Calculated properties

1. non-crystalline SiCN hydrogenated to 39 at.% H (cell formula Si₃₆N₂₂C₂₈H₅₄), reaction Si-N + CH3OH → Si-OCH3 + H-N of one molecule with one Si-N bond, at one 1.77 Å bond picked for a low transition state, with the attacked Si bonded to 2 N and 2 C, and the leaving N to 1 H and 2 Si at angles of 116° and 118° to the bond, in the product: r²SCAN+rVV10 (remark: the glass is a bond-switching model; the attacked bond doesn't fully break) separation between the Si under attack and the departing N 2.18 Å, d(Si–O) between the attacked atom and the O from the molecule 1.70 Å, internuclear distance r from the transferred H to the O of the attacking molecule 2.57 Å, interatomic distance between the departing N and the migrating H 1.02 Å
2. amorphous SiOCN with 11% H (modelled as Si40O40N18C10H14), reaction Si-N + H2O → Si-OH + H-N of one molecule with one Si-N bond, at one 1.68 Å bond picked for a low transition state, with the attacked Si bonded to 3 O and 1 N, and the leaving N to 1 H and 2 Si at angles of 118° and 125° to the bond, with the molecule beside it, before it reacts: r²SCAN+rVV10 (remark: the glass is a bond-switching model) separation between the Si under attack and the departing N 1.67 Å, d(Si–O) between the attacked atom and the O from the molecule 3.17 Å, internuclear distance r from the transferred H to the O of the attacking molecule 0.97 Å, interatomic distance between the departing N and the migrating H 3.24 Å